{"compound": "SiO2(101) (α-cristobalite, 4.9 single silanols/nm²)", "system": "band of the Ta-O stretch of OH bonded to Ta (the lower in wavenumber of 2 such; one mode per cell) at the reacting site before the step Ta-O-H* + HfCl4 → Ta-O-HfCl3* + HCl (earlier: TaCl5 binds at O-H and loses Cl as HCl, then H2O replaces the grafted group's Cl with OH, releasing HCl (four times)), lateral cell size 1.6 nm²", "method": "DFT-PBEsol", "remark": "not checked against measurements; rough, from few k-points", "infrared intensity (per cell, summed over both in-plane directions) [km/mol]": 83}
{"compound": "otherwise H-covered Si(001)-2×1", "system": "band of the bend of SiH bonded to three Si (the higher in wavenumber of 2 such; one mode per cell) at the reacting site after the step BH3(g) → BH2* + H* (at neighbouring atoms of two dimers in one row (bare Si and bare Si)), 2.4 nm² cell", "method": "DFT-PBEsol", "remark": "not checked against measurements; the product may have lower forms", "infrared intensity (per cell, field normal to the surface) [km/mol]": 0.1}
{"compound": "anatase TiO2(001) bearing 4.7 terminal OH per nm²", "system": "band of the Ti-O stretch of OH bonded to Ti (mixed with the bend of OH bonded to Ti; torsion of OH bonded to Ti; the higher in wavenumber of 2 such; 4 modes per cell), lateral cell size 1.3 nm²", "method": "r2SCAN+rVV10", "remark": "not checked against measurements; the real surface's full reconstruction is left out", "infrared intensity (per cell, field normal to the surface) [km/mol]": 170}
{"compound": "adsorbate-free Rh(111)", "system": "band of the up-and-down vibration of H bonded to three Rh (one mode per cell) at the reacting site before the step Br* + H* → HBr (earlier: HBr dissociates at a bond to H), lateral cell size 1.0 nm²", "method": "rev-vdW-DF2", "remark": "not checked against measurements", "infrared intensity (per cell, field normal to the surface) [km/mol]": 0.1}